We ran GGA-PBEsol on Co6Pd in C2/m and found that its net magnetization is 1.5 μB per atom.

We ran AM05 on a (001) slab of monoclinic FeCo$_{3}$ in C2/c (8.1 Å film) and found that its WF is 4.9 eV.

When In3AlTe4 in Cmcm is calculated with r2SCAN meta-GGA, the enthalpy of formation is -0.4 eV per atom.

When hexagonal Sr$_{2}$AgAuBi$_{2}$ in P$\bar{6}$m2 is calculated with PET-OMAD-S (machine-learned potential), the bulk elastic modulus is 42 GPa.

We ran DFT-LDA on TaW3CN3 in P4mm and found that its cell volume per atom is 10 A^3/atom.

We ran GGA-PBEsol on the (110) surface of CoNiSi4 in I41/amd (5.7 Å film) and found that its density of states within about 0.2 eV of the Fermi energy is 0.575 states/eV per atom.

When antimony replacing tin (Sb$_{Sn}$) in trigonal SnSi$_{3}$C$_{2}$Ge$_{2}$ in P3m1 (1 in 4) is calculated with GGA-PBEsol, the density of states within about 0.4 eV of the Fermi energy is 0.172 states/eV per atom.

We ran MACE-MPA-0 (machine-learned potential) on tetragonal Pd$_{4}$Se$_{3}$O in I$\bar{4}$2m and found that its Hill-averaged shear modulus G$_{H}$ is 14.23 GPa, its Young's modulus (Voigt–Reuss–Hill average) is 40.14 GPa, its highest Γ-point phonon frequency of the simulation cell is 303.9 cm-1, its formation energy referenced to the P42/mmc phases of PdO and PdSe is 88.21 meV atom⁻¹, its Poisson's ratio (Voigt–Reuss–Hill average) is 0.411 and its polycrystalline longitudinal elastic wave velocity v$_{l}$ is 3.564 km/s.

When a sheet of InTe in R3m (1 layer) is calculated with PBEsol+D3(BJ), the ionisation energy is 5.4 eV.

We ran MACE-MPA-0 (machine-learned potential) on a (10$\bar{1}$0) slab of hexagonal PdNiSi in P$\bar{6}$2m (10.6 Å film) and found that its surface formation energy is 1.7 J m⁻².

When a 2D sheet of monoclinic SnPtSe$_{4}$ in P2/m (1 layer) is calculated with PBE+D3(BJ), the mean nearest-neighbor separation is 2.559 Å, the height difference Δz between the highest and lowest atoms is 3.040 Å, the lattice constant a is 3.770 Å and the lattice parameter b is 6.514 Å.

When a sheet of In2SeS in R3m (1 layer) is calculated with HSE06@PBE (remark: doubtful), the ionisation energy is 6.8 eV.